Computed values

vertical stack of monolayer HfS2 (top) and polar monolayer CuGaP2Se6 (bottom), (√3×√3)R30° on (1×1), polar layer strained to fit, with HfS2 on its Cu-free face and its dipole pointing away from that face / r2SCAN+rVV10 (remark: not checked against measurements) / valence band offset (HfS2's edge minus the polar layer's): -0.783 eV / valence band edge of HfS2 relative to the vacuum below the polar layer: -6.314 eV / conduction band offset (HfS2's edge minus the polar layer's): -0.435 eV / conduction band edge of HfS2 relative to the vacuum below the polar layer: -4.695 eV
vertical stack of monolayer ZrS2 (top) and polar monolayer CuInP2Se6 (bottom), ZrS2 on the polar layer's Cu-bearing face, √3×√3 on 1×1 cells twisted by 30°, polar layer strained to fit with its dipole pointing at the interface / rev-vdW-DF2 (remark: not checked against measurements; rough, as the gap is nearly or fully closed) / valence band offset (ZrS2's edge minus the polar layer's): -0.981 eV / valence band edge of ZrS2 relative to the vacuum below the polar layer: -6.741 eV / conduction band offset (ZrS2's edge minus the polar layer's): -0.863 eV / conduction band edge of ZrS2 relative to the vacuum below the polar layer: -5.615 eV
H-MoTe2 monolayer on a polar monolayer of CuBiP2S6, √3×√3 on 1×1 cells, rotated by 30°, the polar layer strained to fit, the polar layer's dipole away from H-MoTe2, which lies on its side without the Cu / optB86b-vdW (remark: not checked against measurements) / valence band offset (H-MoTe2's edge minus the polar layer's): 1.138 eV / valence band edge of H-MoTe2 relative to the vacuum below the polar layer: -4.806 eV / conduction band offset (H-MoTe2's edge minus the polar layer's): 0.252 eV / conduction band edge of H-MoTe2 relative to the vacuum below the polar layer: -3.651 eV
vertical stack of monolayer PtS2 (top) and polar monolayer CuGaP2Se6 (bottom), PtS2 on the polar layer's Cu-bearing face, √3×√3 on 1×1 cells twisted by 30°, polar layer strained to fit with its dipole pointing at the interface / rev-vdW-DF2 with spin-orbit coupling (remark: not checked against measurements; the polarity is only the starting one, as the polar layer doesn't keep both) / valence band offset (PtS2's edge minus the polar layer's): -0.889 eV / valence band edge of PtS2 relative to the vacuum below the polar layer: -5.903 eV / conduction band offset (PtS2's edge minus the polar layer's): 0.082 eV / conduction band edge of PtS2 relative to the vacuum below the polar layer: -4.336 eV